formula, space group, case, theory, result
Y₃SbO₆, "R3̄, rhombohedral", -, HSEsol, computed band gap 2.97 eV
CsCl-type YTl, Pm-3m, no spin, DFT-r2SCAN, density 9.00 g/cm³; cohesive energy 3.56 eV/atom; states at Fermi level 0.693 per eV per atom
potassium mercury tin telluride K₂HgSnTe₄, "I4̄2m, tetragonal", temperature: 300, Boltzmann equation in r2SCAN+rVV10, "mean lattice thermal conductivity at 300 K by the Boltzmann equation in r2SCAN 0.74 W/(m K); lattice thermal conductivity in its worst direction at 300 K by the Boltzmann equation in r2SCAN 0.55 W/(m K); ratio of the best direction's lattice thermal conductivity to the worst's at 300 K by the Boltzmann equation in r2SCAN 2.01; mean width of the phonons, as a share of their frequency, at 300 K by the Boltzmann equation in r2SCAN 4.48 %; share of the lattice thermal conductivity that is tunnelling between modes at 300 K by the Boltzmann equation in r2SCAN 10.15 %"
U3Zr5N8, R-3m, "neutral N vacancy, N-rich", DFT-r2SCAN, defect formation energy 4.16 eV